Simulation summary

| formula | method | remark | result |
|---|---|---|---|
| isolated Co adatom on clean Ta-terminated θ-TaN(0001) | r2SCAN+rVV10 | this method missed its lab check on barriers; the program warned about an electronic state; functionals disagree on its spin; the slab's magnetism may be an artefact | lowest hopping diffusion barrier 0.197 eV |
| a single W adatom on one layer of pseudomorphic Pt on W(110) | RPBE | not checked against measurements; the added element's arrangement is assumed | lowest hopping diffusion barrier 1.204 eV; E_exch, barrier for swapping with a top-layer atom 0.532 eV |